Calculated properties

NiPtSr2O6(11-20) surface (R-3), slab thickness = 8.3 Å by HSE06 (remark: doubtful) => calculated E_gap 0.5 eV
AgH3NBr (P21/m), (010) surface, 8.9 Å film by HSE06 => surface formation energy 0.1 J m-2
Lu2SiO5 (P21/c), Ga incorporated on the Si sublattice, site fraction 1/4 by r2SCAN => net spin magnetic moment per cell 1 μB, maximum site-projected spin moment 0.476 μB
LiAlP2S6, Pb substituting for P in a sheet, 1 in 8 by PBEsol => E_vac − E_VBM 6.2 eV